Calculated properties

PBEsol+D3(BJ) run on BaCaBi (P4/nmm) finished: mean atomic volume = 35 Å³/atom
PBEsol run on CoAuS2 (P2/c) finished: cell length a = 6.714 Å, cell parameter along the b axis = 3.313 Å, c = 5.815 Å, calculated density = 8.301 g/cm³, average nearest-neighbour interatomic distance = 2.231 Å, angle between the a and c axes of the conventional cell = 98.09 degrees
HISS run on PdNbSi (Pnma), +1% uniaxial strain parallel to [100] finished: mean atomic volume = 15 Å³/atom
GW (G0W0 from PBEsol) run on PbLiRbF6 (P312), at the lattice parameters of RbLiGeF6 finished: calculated E_gap = 7.2 eV